DFT results

Task: estimate the RPBE on r2SCAN+rVV10 geometries result for a shorted capacitor of polar (Pca21) Hf0.5Zr0.5O2 (001) between Mo(110) electrodes (8 cation planes thick, ordered alloy, bcc Mo strained to fit the film, abrupt single-domain model, polarization counted from cubic fluorite, with 1/2 O removed for each outermost cation at its top interface, polarized toward the top interface) (remark: not checked against measurements).
Answer: n-type Schottky barrier shift at the top interface with respect to the stoichiometric case -0.40 eV

Q: What does LDA on r2SCAN+rVV10 geometries give for a shorted metal-ferroelectric-metal structure of Pca2_1 Hf0.5Zr0.5O2(001) with W(110) as top and bottom electrodes (8 cation planes thick, ordered alloy, bcc W strained to fit the film, abrupt single-domain model, polarization counted from cubic fluorite, with 1/2 O removed and 1/2 F added for each outermost cation at its top interface, polarized toward the top interface) (remark: not checked against measurements)?
A: The n-type Schottky barrier shift at the top interface with respect to the stoichiometric case is -0.15 eV.

Q: What does RPBE on r2SCAN+rVV10 geometries give for a shorted capacitor of wurtzite Al0.67Sc0.33N (0001) between Pt(111) electrodes (8 cation planes thick, ordered alloy with zigzag chains of the rarer cation, fcc Pt strained to fit the film, abrupt single-domain model, with Si in place of all the outermost cations at its top interface, polarized away from the top interface) (remark: not checked against measurements)?
A: The n-type Schottky barrier shift at the top interface with respect to the stoichiometric case is -0.11 eV.

Q: What does TASK on r2SCAN+rVV10 geometries give for a short-circuited TiN(111)/Hf0.5Zr0.5O2(001)/TiN(111) capacitor with a polar Pca2_1 film and Ti-terminated electrodes (monodomain ordered-alloy film 8 cation layers thick, rock-salt TiN strained into registry with it, atomically sharp interfaces, cubic fluorite taken as zero polarization, F added to the top interface at 1/2 per outermost cation, P_down state (away from the top electrode)) (remark: not checked against measurements; the reference film became distorted at an interface)?
A: The n-type Schottky barrier shift at the top interface with respect to the stoichiometric case is -0.35 eV.

Q: What does r2SCAN+rVV10 give for a shorted metal-ferroelectric-metal structure of Pca2_1 Hf0.5Zr0.5O2(111) with Ru(0001) as top and bottom electrodes (6 cation planes thick, ordered alloy, hcp Ru strained to fit the film, abrupt single-domain model, polarization counted from cubic fluorite, with 1/2 O removed and 1/2 N added for each outermost cation at its top interface, polarized away from the top interface) (remark: not checked against measurements)?
A: The n-type Schottky barrier shift at the top interface with respect to the stoichiometric case is -0.15 eV.

Task: estimate the TASK on r2SCAN+rVV10 geometries result for a short-circuited metal-ferroelectric-metal capacitor of P4mm BaTiO3(001) with RuO2-terminated SrRuO3(001) as the metal (17 cation planes thick, ending in BaO, cubic perovskite SrRuO3 strained to fit the film, abrupt single-domain model, with Pb in place of all the outermost cations at its top interface, polarized toward the top interface) (remark: not checked against measurements; sensitive to spin; sensitive to spin in the reference capacitor).
Answer: n-type Schottky barrier shift at the top interface with respect to the stoichiometric case 0.06 eV

Q: What does RPBE on r2SCAN+rVV10 geometries give for a polar tetragonal (P4mm) PbTiO3(001) slab between the (001) faces of two short-circuited platinum electrodes (17 cation planes thick, ending in TiO2, fcc Pt strained to fit the film, abrupt single-domain model, with Hf in place of all the outermost cations at its top interface, polarized toward the top interface) (remark: not checked against measurements)?
A: The n-type Schottky barrier shift at the top interface with respect to the stoichiometric case is 1.28 eV.